* Na6BiSb in R-3m, no. 166: PBE calculated density 3.52 g/cc, decomposition energy ΔEd (compound minus competing phases) 19 meV/atom, cohesive energy 1.86 eV per atom, total density of states (TDOS) at EF 0.003 per eV per atom
* CaC6 in R-3m, no. 166: r2SCAN+rVV10 calculated density 2.59 g/cc, cohesive energy 7.00 eV per atom, total density of states (TDOS) at EF 0.20 per eV per atom
* CrMoO3 in R-3, no. 148: r2SCAN+rVV10 calculated density 6.41 g/cc, decomposition energy ΔEd (compound minus competing phases) 36 meV/atom, cohesive energy 5.84 eV per atom
* FeCoAs in P-62m, no. 189: r²SCAN calculated density 8.43 g/cc, cohesive energy 4.12 eV per atom, total density of states (TDOS) at EF 0.281 per eV per atom